Calculated properties

Compound; Space group; Method; Result
V2MoCo; P4/mmm; r²SCAN; "intensity reflection coefficient at 450 nm 57 %; intensity reflection coefficient at 550 nm 65 %; intensity reflection coefficient at 633 nm 65 %; intensity reflection coefficient at 650 nm 65 %"
MgAg2Au5; I4/mmm; r²SCAN; calculated E_gap with SO coupling 0.00 eV
CuSe3O9; Cc, monoclinic; r²SCAN; "44 component of the elastic stiffness tensor in Voigt notation 15.4 GPa; 55 component of the elastic stiffness tensor in Voigt notation 13.5 GPa; 66 component of the elastic stiffness tensor in Voigt notation 14.1 GPa; 15 component of the elastic stiffness tensor in Voigt notation -12.6 GPa; 25 component of the elastic stiffness tensor in Voigt notation 2.9 GPa; 35 component of the elastic stiffness tensor in Voigt notation 0.4 GPa"
NaLaW2O8; I-4; r²SCAN; "O 2p orbital occupancy per atom 4.8; centre of gravity of the occupied O 2p states with respect to the top of the valence band -1.94 eV"